{"formula": "Pd3Ni3Sn2", "sg": "Pmmm, No. 47", "case": "neutral Ni antisite on the Pd site (next to 4 Ni, 4 Pd and 4 Sn), 32 atoms per supercell", "xc": "HSE06", "electronic density of states near the Fermi level (within about 0.4 eV) [states/eV per atom]": 0.462}
{"formula": "Pt6Ni2Al", "case": "(001) film, about 8 Å thick (on the ordered crystal's own axes)", "xc": "PBEsol", "electronic density of states near the Fermi level (within about 0.2 eV) [states/eV per atom]": 1.347, "maximum spin magnetic moment on a single atom [μB]": 0.000}
{"formula": "Cs5F4Cl(110) slab", "sg": "C2/m, No. 12", "case": "8.1 Å thick layer", "xc": "WC", "remark": "doubtful: it includes the strain energy of another functional's geometry", "surface energy [J m⁻²]": 0.17}
{"formula": "In2GaAlSe6", "sg": "C2/c", "case": "(110) surface, 8.7 Å film", "xc": "r2SCAN", "surface energy [J m⁻²]": 0.38}
{"formula": "Nb2Mo2C3", "sg": "C2/m", "case": "Sc substituting for Nb, 1 in 8", "xc": "HSE06", "electronic density of states near the Fermi level (within about 0.4 eV) [states/eV per atom]": 0.293}
{"formula": "Hf2IrAl3(10-10) slab", "sg": "P63/mmc, No. 194", "case": "4.5 Å thick layer", "xc": "PET-OMat-S (machine-learned potential)", "surface energy [J m⁻²]": 1.58}
{"formula": "PtTeSe4", "sg": "P-1, No. 2", "case": "atomically thin sheet, 3-layer stack", "xc": "r2SCAN+D3(BJ)", "cleavage energy [J m⁻²]": 0.40}
{"formula": "Ba3Hf2O7", "sg": "I4/mmm, No. 139", "case": "Y dopant on a Ba site (9-fold site), 1 in every 6 substituted", "xc": "DD-PBE0", "computed largest E_g near the Fermi energy [eV]": 3.904, "computed highest occupied to lowest unoccupied eigenvalue gap [eV]": 1.210, "total spin magnetic moment of the cell [μB]": 1, "maximum spin magnetic moment on a single atom [μB]": 0.228}
{"formula": "Ca2MgS3(001) slab", "sg": "Immm, No. 71", "case": "11.6 Å thick layer", "xc": "HISS", "computed band gap E_g [eV]": 3.69}
{"formula": "TiTaAlN", "sg": "P-6m2", "case": "(11-20) surface, 4.5 Å film", "xc": "PBEsol", "electronic density of states near the Fermi level (within about 0.2 eV) [states/eV per atom]": 0.645}
{"formula": "Ir2Co5", "sg": "R-3m", "case": "(11-20) surface, 5.2 Å film", "xc": "PBEsol", "surface energy [J m⁻²]": 2.88}
{"formula": "ZrNb2P", "sg": "Cmcm", "xc": "HSE06", "electronic density of states near the Fermi level (within about 0.4 eV) [states/eV per atom]": 0.344}
{"formula": "YAuBi2", "sg": "C2/m", "xc": "r2SCAN", "electronic density of states near the Fermi level (within about 0.4 eV) [states/eV per atom]": 0.390}
{"formula": "Mg2CdHgTe4", "sg": "P3m1", "case": "(11-20) surface, 11.4 Å film", "xc": "vdW-DF2", "valence band maximum below the vacuum level [eV]": 5.38}
{"formula": "thorium(IV) carbide", "case": "thin film exposing the (001) face, ~8 Å thick, outermost Th replaced by Zr", "xc": "PBEsol+SOC", "workfunction [eV]": 4.13}
{"formula": "Nb2Mo3Se10", "sg": "Cm", "case": "sheet, 2 layers", "xc": "r2SCAN", "electronic density of states near the Fermi level (within about 0.2 eV) [states/eV per atom]": 0.216}
{"formula": "YPt2Sn", "case": "(10-10) film, about 12 Å thick", "xc": "optPBE-vdW", "electronic density of states near the Fermi level (within about 0.2 eV) [states/eV per atom]": 0.489}
{"formula": "SrAg2GaSi", "sg": "I4mm, No. 107", "xc": "SOGGA", "cell volume per atom [Å^3/atom]": 20.1}
{"formula": "AuCoF6", "case": "Ni dopant on a Co site in a sheet, 1 in every 4 substituted", "xc": "HSE06", "electron affinity [eV]": 7.05}
{"formula": "β-CsBiS2", "observed": "band gap 1.43 eV (β, CsSbS2 type)", "xc": "SCAN+rVV10", "computed direct band gap [eV]": 1.943}
{"formula": "Sn3Te2S4", "case": "atomically thin sheet", "xc": "PBEsol+D3(BJ)", "electron affinity [eV]": 5.11}
{"formula": "KB2SbO6", "sg": "R-3, No. 148", "case": "Mo dopant on a Sb site, 1 in every 4 substituted", "xc": "r2SCAN+D3(BJ)-ATM", "total spin magnetic moment of the cell [μB]": 1, "maximum spin magnetic moment on a single atom [μB]": 0.630}
{"formula": "CoNiCuSi", "sg": "F-43m, No. 216", "case": "Au dopant on a Co site, 1 in every 8 substituted", "xc": "r2SCAN", "electronic density of states near the Fermi level (within about 0.4 eV) [states/eV per atom]": 0.416, "spin polarization ratio near the Fermi energy [%]": -11.94, "maximum spin magnetic moment on a single atom [μB]": 1.504}
{"formula": "Hf2Pt2S3Se5", "sg": "Cm, No. 8", "case": "atomically thin sheet, 1L", "xc": "optB88-vdW", "remark": "doubtful: it includes the strain energy of another functional's geometry", "heat of formation [eV/atom]": -0.81}